Crystal; System; Theory; Remark; Result
extra In atom at an interstitial site near the amorphous Al2O3/amorphous InGaZn4O7 interface; within amorphous InGaZn4O7, 0.7 Å off interface 2, attached to 5 O in charge state q = +3, to 5 O in charge state q = +1; DFT-HSE06; "one site in one model; one charge is only metastable; the glass itself may hold the carrier; includes a wider rearrangement of the stack; the defect moves or rebonds away from this site; this method missed its lab check"; "+2/+1 CTL referenced to the VBM of amorphous InGaZn4O7 2.57 eV; energy from the +2/+1 transition level up to the amorphous InGaZn4O7 CBM -0.09 eV; +2/+1 CTL referenced to the VBM of amorphous Al2O3 2.69 eV; energy from the +2/+1 transition level up to the amorphous Al2O3 CBM 2.75 eV"
N replacing O near the interface of an amorphous HfO2 layer on amorphous InGaZn4O7; z = 0.2 Å into a-InGaZn4O7 (z = 0 at interface 2), bonding neighbors: 2 Hf, 1 Zn; DFT-r2SCAN; "one site in one model; the glass itself may hold the carrier; includes a wider rearrangement of the stack; not converged with the cell's size; the same calculation in HSE06 missed its lab check"; "+5/+4 CTL referenced to the VBM of amorphous InGaZn4O7 0.35 eV; +4/+3 CTL referenced to the VBM of amorphous InGaZn4O7 0.99 eV"